rhombohedral InAlBi2 intermetallic [R3m, rhombohedral], -0.8% (0001) biaxial strain / DFT (PBEsol) / volume 34 Å³/atom
orthorhombic silver lithium tantalum oxide AgLiTa2O6 [Cmmm, orthorhombic] / DFT (PBEsol) (remark: doubtful: it includes the strain energy of another functional's geometry) / energy of formation -2.5 eV/atom